First-principles data

- (101) surface of low cristobalite (SiO$_2$) carrying 2.4 Me3SiO and 2.4 OH groups per nm², band of the rock of CH3 bonded to Si (mixed with the antisymmetric Si-C stretch of CH3 bonded to Si; motion of the slab's own bonds; the 3rd highest in wavenumber of 3 such; 9 modes per cell), in-plane cell area of 1.6 nm²: DFT (PBEsol) (remark: not checked against measurements; one of several forms of this termination; less sure, as it couples to atoms that were held; rough, from few k-points) IR intensity per cell summed over both in-plane directions 890 km/mol